Simulation summary

When Ba₄YCo₃O₁₂ [Cm] is calculated with r²SCAN+U, the NV (300 K) is 2.4e+20 per cm³, the energy separation to the next valence band of the same spin is 0.09 eV and the energy spacing ΔE between the α- and β-spin valence-band tops is 0.23 eV.